| Crystal | System | Theory | Remark | Result |
|---|---|---|---|---|
| the reaction Ru(CH2CHCHCH2)(PhEt)* → Ru(CH2CHCHCH2)* + PhEt* on Ru(10-15) | PhEt: ethylbenzene | RPBE//rev-vdW-DF2 | this method puts whole depositions too far uphill | reaction energy for separately adsorbed reactants and products -1.52 eV |
| amorphous SiO2 with 4.1 F per nm² | reaction F* + HfCl4 → Cl* + HfFCl3, 1.45 nm² cell | r2SCAN+rVV10 | not checked against measurements; one patch of a glass that a learned potential made; the slab has a lower form | final-state energy with products adsorbed, relative to reactants at infinite separation -0.04 eV; reaction energy from the separated reactants to the separated products 0.36 eV; energy of desorption of the volatile product 0.39 eV |
| cyclo[CH2CHCHCHCHCH]* decomposition to C6H6* and adsorbed atomic hydrogen on the (110) surface of molybdenum | - | rev-vdW-DF2 | not checked against measurements | reaction energy for separately adsorbed reactants and products -0.84 eV |
| monoclinic ZrO2(001) ALD starting surface with 7.5 bridging hydroxyls (OH) per nm² | reaction O-H* + O-HfCl3* → (O)2HfCl2* + HCl (later ligand exchange; following O-H* + HfCl4 → O-HfCl3* + HCl; the grafted Hf is bonded to two O and one OH of the surface), periodic surface cell, 1.07 nm² | HSE06-D3(BJ)//r2SCAN+rVV10 | not checked against measurements | ΔE to the non-interacting products (reaction energy) 2.34 eV; ΔE_r at the best site identified, products at infinite separation 1.56 eV; ΔE(ads. products), pre-desorption reaction energy 1.86 eV; energy required to desorb the gaseous product 0.48 eV |
| OH-terminated α-Al2O3(0001) with a bridging-OH coverage of 15.3 per nm² | reaction O-H* + HfCl4 → O-HfCl3* + HCl (first ligand exchange), periodic surface cell, 1.37 nm² | r2SCAN+rVV10 | not checked against measurements; other bonds change too | reaction energy from separated reactants to separated products -1.74 eV; reaction energy from separated reactants to adsorbed products, before desorption -2.46 eV; energy required to desorb the gaseous product 0.72 eV |
| AlH(CH3)* → Al(CH3)* + H* step on the Al-terminated γ-TiAl(110) slab | - | RPBE//rev-vdW-DF2 | this method puts whole depositions too far uphill | reaction energy for separately adsorbed reactants and products -0.46 eV |
| CH3CCH(a) → CH3CC(a) + H(a) on Al3Sc(111)-Al/Sc | - | r2SCAN+rVV10//rev-vdW-DF2 | not checked against measurements | reaction energy for separately adsorbed reactants and products 0.22 eV |
| a-SiCN:H with 39 at.% H (modeled as Si36N22C28H54) | reaction Si-H + H2O → Si-OH + H2 of one molecule with one Si-H bond, at one 1.48 Å bond picked for a low product, with the attacked Si bonded to 2 H, 1 N and 1 C, and the leaving H to 1 Si | rev-vdW-DF2 on r2SCAN+rVV10 geometries | the same calculation in r2SCAN+rVV10 missed its lab check on reaction energies; the glass is a bond-switching model | reaction energy ΔE (from the isolated molecule and bare glass, byproduct released as gas, negative if favorable) -1.19 eV |
| H–O bond cleavage in OH* to form H* and O* on Ni-terminated δ-Ni2Si(100) (axis convention b < a < c) | - | rev-vdW-DF2 | not checked against measurements | reaction energy for separately adsorbed reactants and products 0.12 eV |
| SiF* + * → F* + Si* on Rh(111), with * a surface site | - | r2SCAN+rVV10//rev-vdW-DF2 | not checked against measurements; the slab's lower magnetic state isn't used | reaction energy for separately adsorbed reactants and products 1.74 eV |
| amorphous Si3N4 with 4.3 NH2 and 4.3 NH per nm², carrying the product of Mo(PhEt)2 → Mo(PhEt)* + PhEt | reaction Mo(PhEt)* + H2 → MoH(PhEt·H)*, 1.16 nm² cell | r2SCAN+rVV10 | not checked against measurements; its edge-sharing tetrahedra may be unusually reactive; one patch of a glass that a learned potential made; other bonds change too; the path runs on past a lower product; the precursor's own reaction is doubtful; the reference surface relaxed to a lower form; the slab has a lower form | final-state energy with products adsorbed, relative to reactants at infinite separation 0.44 eV |
| the reaction Nb(Cp)* + H* → Nb* + CpH* on Si-terminated NbSi2(10-12) | - | r2SCAN+rVV10//rev-vdW-DF2 | this method puts whole depositions too far uphill; the surface itself rearranges | reaction energy for separately adsorbed reactants and products 1.94 eV |